According to HSE06-D3(BJ)//r²SCAN+rVV10, the reaction GaCl(g) → GaCl* (adsorption of a growth species) on H-passivated GaN(0001) (2×2) surface with N adatoms (A = 1.05 nm² per surface cell) (remark: not checked against measurements; a bond of the slab itself opens) has an adsorption energy (negative if bound) of -1.84 eV.

According to RPBE-D3//r²SCAN+rVV10, trimethylaluminum on Si(100)(2×1) with each dimer atom capped by one F (0.85 intact molecules per nm²) (remark: not checked against measurements; at best metastable, as a reacted form is lower in r2SCAN+rVV10) has an adsorption energy (against half a free Al2Me6 molecule) of 0.13 eV.

At the rev-vdW-DF2 level, atomic H on the Pt(111) surface (2.1 H atoms/nm², most stable site) (remark: this method missed its lab check on pure metals) shows an adsorption energy (H taken from gaseous ½ H2, negative if exothermic) of -0.50 eV.

According to r²SCAN+rVV10, AlMe2Cl adsorbed on chlorinated monoclinic HfO2(-111), with 2.3 terminal Cl and 6.9 bridging Cl per nm² (coverage 0.76 per nm², intact) (remark: not checked against measurements) has an adsorption energy (against half a free [AlMe2Cl]2 molecule) of -0.07 eV.

At the BEEF-vdW on rescaled rev-vdW-DF2 geometries level, atomic O on the Ru/Si-terminated CsCl-type RuSi(110) surface (1.4 O atoms/nm², most stable site) (remark: the same calculation in rev-vdW-DF2 missed its lab check on pure metals) shows an adsorption energy (O taken from gaseous H2O minus H2, negative if exothermic) of -0.07 eV.

At the rev-vdW-DF2//r²SCAN+rVV10 level, clean MgO(100) with adsorbed AlCl3 (0.71 intact molecules per nm²) (remark: not checked against measurements) shows an adsorption energy (against half a free Al2Cl6 molecule) of -1.91 eV.

According to RPBE-D3//r²SCAN+rVV10, AlCl3 adsorbed on fluorinated monoclinic ZrO2(001) with 7.5 bridging F per nm² (0.93 intact molecules per nm²) (remark: not checked against measurements) has an adsorption energy (against half a free Al2Cl6 molecule) of -1.09 eV.

At the rev-vdW-DF2 level, O adsorbed on Cu(111) (O areal density 2.0 nm⁻², minimum-energy site) (remark: this method missed its lab check on pure metals) shows an adsorption energy (O taken from gaseous H2O minus H2, negative if exothermic) of 0.67 eV.